DFT results

When the point defect Mn_Sn in fluorite-type PtSn2 (space group Fm-3m) (1 out of 16) is calculated with SevenNet-0 (machine-learned potential), the substitution energy is 0.37 eV. When the point defect Rh_Sn in pyrite-type O2Sn (space group Pa-3) (1 out of 16) is calculated with LDA (remark: doubtful: it includes the strain energy of another functional's geometry), the substitution energy is 3.62 eV. When the point defect Pb_Sn in D019 SnTi3 (1 out of 6) is calculated with r²SCAN, the substitution energy is 0.82 eV. We ran PET-OMAD-S (machine-learned potential) on the point defect Zn_Ga (13-fold site) in Co2Ga4RuY (space group R-3m) (1 out of 16) and found that its substitution energy is 0.58 eV. We ran r²SCAN+D3(BJ)-ATM on the point defect Sb_Te (site 3 of 4) in Hg3SeTe2 (space group P3m1) (1 out of 16) and found that its substitution energy is 0.94 eV. We ran r²SCAN+D3(BJ) on the point defect Zr_Ba (4-fold site) in palmierite-type Ba3Nb2O8 (space group R-3m) (1 out of 6) and found that its substitution energy is 4.47 eV. When the point defect Cu_Mg in AsBiK2Mg2 (space group P4mm) (1 out of 8) is calculated with r²SCAN+rVV10, the substitution energy is 1.93 eV. We ran r²SCAN+D3(BJ) on the point defect Br_Te (site 7 of 7) in Bi3Sb3Se2Te7 (space group P3m1) (1 out of 21) and found that its substitution energy is -0.51 eV. We ran r²SCAN on the point defect Bi_Sb (site 1 of 2) in ordered ZnSnAs0.5Sb1.5 (space group C2) (1 out of 12) and found that its substitution energy is 0.33 eV. When the point defect C_N (4-fold site) in Ba5F2N4Nb (space group Amm2) (1 out of 16) is calculated with GGA-PBEsol, the substitution energy is 2.50 eV. We ran r²SCAN on Si substituting for B (site 2 of 2) in InGa2B2As5 (space group R3m) (1 in 8) (remark: doubtful) and found that its substitution energy is -0.54 eV. We ran PET-MAD-S 1.6+D3(BJ) (machine-learned potential) on the point defect As_P in Ag2NaPS4 (space group I-42m) (1 out of 4) and found that its substitution energy is 1.06 eV. When Ge substituting for Sb in Ti2SbS (space group R3m) (1 in 16) is calculated with PET-OMat-S (machine-learned potential), the substitution energy is 0.14 eV. We ran MACE-MPA-0 (machine-learned potential) on Sn substituting for Ga in Co2Ga2Ge (space group P-3m1) (1 in 12) and found that its substitution energy is 0.49 eV. When the point defect Bi_Sn (site 3 of 3) in La2MgPt3Sn4 (space group C222) (1 out of 12) is calculated with GGA-PBEsol, the substitution energy is 0.33 eV. When the point defect Co_Ni in Ni2PdPtSi2 (space group P4mm) (1 out of 8) is calculated with HSE, the substitution energy is 0.73 eV.